Calculated properties

## GaAs3O9 (Cc)
r²SCAN results
remark: signs depend on the cell's orientation
piezoelectric coefficient d31: 1.2 pC/N
piezoelectric coefficient d32: -2.2 pC/N
piezoelectric coefficient d33: 1.5 pC/N
piezoelectric coefficient d35: 3.2 pC/N

## MgZn7O8 (P3m1), holes
HSE06 + spin-orbit coupling results
S (900 K, doping 1e+18 cm⁻³): 804 uV/K
S (900 K, doping 1e+19 cm⁻³): 605 uV/K
S (900 K, doping 1e+20 cm⁻³): 408 uV/K
S (900 K, doping 1e+21 cm⁻³): 217 uV/K

## SnRhNb half-Heusler
r²SCAN results
first moment of the normalized niobium partial phonon density of states: 185 cm⁻¹
first moment of the normalized rhodium partial phonon density of states: 182 cm⁻¹
first moment of the normalized tin partial phonon density of states: 154 cm⁻¹

## BeMgS₂ (I4̄2d, tetragonal)
r²SCAN results
highest polar LO phonon frequency: 590 cm⁻¹

## VLa₂LiO₆ (P1̄, triclinic)
r²SCAN results
high-frequency edge of the phonon DOS: 947 cm⁻¹
frequency of the highest longitudinal optical (LO) mode at the Γ point: 947 cm⁻¹
first moment of the normalized phonon density of states: 352 cm⁻¹
TD derived from the average phonon frequency: 676 K
maximum phonon gap width Δω_max: 194 cm⁻¹
zero-point energy (ZPE): 65.5 meV/atom

## Fe₄O₅ (Cmcm, orthorhombic)
r2SCAN+U results
heat of formation: -1.54 eV/atom

## GaOF (P4₁2₁2, tetragonal), holes
r2SCAN + spin-orbit coupling results
maximum PF/τ at 300 K: 8.4 ×10¹⁰ W/(m K² s)
maximum PF/τ at 600 K: 18 ×10¹⁰ W/(m K² s)
maximum PF/τ at 900 K: 20 ×10¹⁰ W/(m K² s)

## ZrFeTe (F4̄3m, cubic), electrons
HSE06 + spin-orbit coupling results
S (300 K, doping 1e+18 cm⁻³): -641 uV/K
S (300 K, doping 1e+19 cm⁻³): -444 uV/K
S (300 K, doping 1e+20 cm⁻³): -253 uV/K
S (300 K, doping 1e+21 cm⁻³): -113 uV/K

## CaSn2Se3 (Immm), holes
HSE06 + spin-orbit coupling results
maximum PF/τ at 300 K: 19 ×10¹⁰ W/(m K² s)
maximum PF/τ at 600 K: 43 ×10¹⁰ W/(m K² s)
maximum PF/τ at 900 K: 67 ×10¹⁰ W/(m K² s)

## GaBaAsO (P6₃mc, hexagonal)
HSE06 + spin-orbit coupling results
intrinsic electrical conductivity divided by the relaxation time at 900 K: 0.00029 ×10¹⁸ per Ω m s

## Tb₃WO₉B (P6₃, hexagonal), at 300 kelvin
r²SCAN results
upper cut-off frequency enclosing 50% of the integrated spectral thermal conductivity κ(ω): 47 cm⁻¹
upper cut-off frequency enclosing 90% of the integrated spectral thermal conductivity κ(ω): 134 cm⁻¹

## Er4Rh7Sb6 (Im-3m)
r²SCAN results
free-carrier plasma frequency: 2.6 eV
RMS Fermi speed: 0.34 ×10⁶ m/s
D(EF) including both spins: 0.46 per eV per atom
λ: 0.46
λtr: 0.48
phonon energy ħω where cumulative λtr(ω) reaches λtr/2: 12 meV